Nb4 cluster adsorbed on the bare (100) surface of distorted cubic TaN (unreacted with the surface) was studied in RPBE (remark: the same calculation in r2SCAN+rVV10 missed its lab check; rests on an intact structure that is metastable against reacting with the surface; a soft, vacancy-free slab, unlike the real crystal), where its flat-lying to heaped or upright conversion energy equals 2.38 eV.
Ag_3 on OH-covered monoclinic HfO2(-111) (terminal OH: 2.3 nm⁻², bridging OH: 2.3 nm⁻²) (unreacted with the surface) was studied in PBEsol (remark: the same calculation in r2SCAN+rVV10 missed its lab check), where its flat-lying to heaped or upright conversion energy equals 0.17 eV.
Within RPBE, a cluster of 6 Mn atoms on the bare TaC(100) surface (unreacted with the surface) (remark: the same calculation in r2SCAN+rVV10 missed its lab check) is found to have a flat-lying to heaped or upright conversion energy of 0.02 eV.
Within r2SCAN+rVV10, Fe cluster with 5 atoms on Co(0001) (unreacted with the surface) (remark: this method missed its lab check) is found to have a flat-lying to heaped or upright conversion energy of 0.98 eV.